Simulation summary

According to PBEsol, CdSiCl6 (R-3, #148) (remark: without LO-TO splitting) has an ω_max(Γ) of 379 1/cm. At the PET-OMat-S (machine-learned potential) level, SnInCo2Ir2Hf2 (P-4m2, #115) (remark: without LO-TO splitting) shows an ω_max(Γ) of 194 1/cm. According to SevenNet-l3i5 (machine-learned potential), AgAuGaBO4 (I-4) (remark: without LO-TO splitting) has an ω_max(Γ) of 829 1/cm. At the MACE-MPA-0 (machine-learned potential) level, Co3NbGe2 (P63/mmc, #194) (remark: without LO-TO splitting) shows an ω_max(Γ) of 273 1/cm. According to PET-OMat-S (machine-learned potential), In2WOF5 (I4mm, #107) (remark: without LO-TO splitting) has an ω_max(Γ) of 855 1/cm. According to PET-OMat-S (machine-learned potential), HfTi3C2Se2 (P3m1) (remark: without LO-TO splitting) has an ω_max(Γ) of 584 1/cm. At the MACE-MPA-0 (machine-learned potential) level, CdZn4O5 (Immm) (remark: without LO-TO splitting) shows an ω_max(Γ) of 501 1/cm. At the PET-OMat-S (machine-learned potential) level, CuPt6Fe (P4/mmm, #123) (remark: without LO-TO splitting) shows an ω_max(Γ) of 195 1/cm. According to PET-OMat-S (machine-learned potential), SnMg4S2Se3 (R-3m, #166) (remark: without LO-TO splitting) has an ω_max(Γ) of 328 1/cm. At the PET-OMat-S (machine-learned potential) level, In2NiPd9 (P4/mmm, #123) (remark: without LO-TO splitting) shows an ω_max(Γ) of 203 1/cm. At the PET-OMat-S (machine-learned potential) level, Fe5Pt6Co (Cmmm, #65) (remark: without LO-TO splitting) shows an ω_max(Γ) of 251 1/cm. At the MACE-MPA-0 (machine-learned potential) level, Al4Ga2P3As3 (Cm, #8) (remark: without LO-TO splitting) shows an ω_max(Γ) of 412 1/cm. According to Stillinger-Weber (force field), Zn6S5Te (R3, #146) (remark: without LO-TO splitting) has an ω_max(Γ) of 454 1/cm. In the lab, unstrained Mg (hcp, P63/mmc) shows a highest zone-centre phonon of 7.23 THz (290 K, Γ3+ mode, from force-constant fit to measured phonon data). At the EAM (force field) level, hcp Mg (biaxially strained by +1% in the (0001) plane) (remark: without LO-TO splitting) shows an ω_max(Γ) of 322 1/cm. At the PBEsol level, Ti2HfB4 (Immm, #71) (remark: without LO-TO splitting) shows an ω_max(Γ) of 799 1/cm. According to PET-OMat-S (machine-learned potential), Pt6MnTa (P4/mmm, #123) (remark: without LO-TO splitting) has an ω_max(Γ) of 185 1/cm. At the PBEsol level, NbMn2CaO6 (P1, #1) (remark: without LO-TO splitting) shows an ω_max(Γ) of 676 1/cm. At the CHGNet 0.3.0+D3(BJ) (machine-learned potential) level, MoPbBa2O6 (I4/m, #87) (remark: without LO-TO splitting) shows an ω_max(Γ) of 775 1/cm. According to PET-OMat-S (machine-learned potential), CoAg2CuSn4 (P3m1) (remark: without LO-TO splitting) has an ω_max(Γ) of 219 1/cm. At the LDA level, Sc2ZnO (R-3m, #166) (remark: without LO-TO splitting) shows an ω_max(Γ) of 451 1/cm. At the PET-OMat-S (machine-learned potential) level, ZnLa5S8 (I-4) (remark: without LO-TO splitting) shows an ω_max(Γ) of 281 1/cm. According to HSE06, MoCrC2 (P-6m2, #187) (remark: without LO-TO splitting) has an ω_max(Γ) of 744 1/cm. At the PET-OMat-S+D3(BJ) (machine-learned potential) level, C4H3BrN2 (P21/c, #14) (at a pressure of 2 GPa) (remark: without LO-TO splitting) shows an ω_max(Γ) of 3143 1/cm. According to rVV10, IrSeBr (Pmmn, #59) (remark: without LO-TO splitting) has an ω_max(Γ) of 240 1/cm.